First-principles data

## Nb2W2S3Se5 [Pm]
r2SCAN+D3(BJ) results
length of lattice vector a: 5.780 angstrom
unit-cell parameter b: 3.335 angstrom
c-axis length: 12.68 angstrom